{"compound": "Br1 Cd1 Cl3 Mn1", "system": "two-dimensional (2D) nanosheet", "method": "DFT-PBEsol", "remark": "doubtful", "IP [eV]": 6.27}